pyrite cobalt disulfide
functional: r²SCAN
magnetic moment: 0.33 μB/atom
experimental value: saturation moment per atom 0.27 μB (pyrite, given as unpaired electrons per Co, saturation magnetization)

Mg4Pt2AgAu (R-3m)
functional: r²SCAN
states at the Fermi level per eV per atom of its element (Pt 5d): 0.21
states at the Fermi level per eV per atom of its element (Ag 4d): 0.036
states at the Fermi level per eV per atom of its element (Au 5d): 0.055

Y2SbP (R-3m)
functional: r2SCAN+rVV10
interband ε2 (3 eV): 9.8
interband ε2 (5 eV): 8.7

barium silver antimonide (BaAg6Sb2) (P4/mmm)
functional: r²SCAN
volume: 23.5 Å³/atom